Calculations on an O atom (bonded to 1 In, 1 Ga and 1 Zn; to 2 Ga and 1 Zn without the defect; 1.90 Å from the defect) at an O vacancy (charge +2; the missing O was bonded to 1 In, 1 Ga and 2 Zn; nearest metals Zn at 2.1 Å, In at 2.2 Å, Zn at 2.3 Å, Ga at 2.6 Å and Ga at 3.6 Å) in a-InGaZnO4 model prepared by cooling at 3 K/ps with r²SCAN (remark: such values missed their lab check; a learned potential made the glass; includes a lasting rearrangement of the glass) yield a C_Q (e²qQ/h) of ¹⁷O of 5.94 MHz and a η_Q of 0.37.

With HSE06 on r2SCAN geometries, we obtain for an O atom (bonded to 2 In and 1 Ga; 2.33 Å from the defect) at an O vacancy (charge +2; the missing O was bonded to 3 In and 1 Ga; nearest metals Ga at 2.0 Å, In at 2.3 Å, In at 2.5 Å, In at 2.7 Å and In at 3.3 Å) in amorphous ternary oxide containing indium and gallium in a mole ratio of 1 to 1 (remark: such values missed their lab check; a learned potential made the glass) a C_Q (e²qQ/h) of ¹⁷O of 6.67 MHz.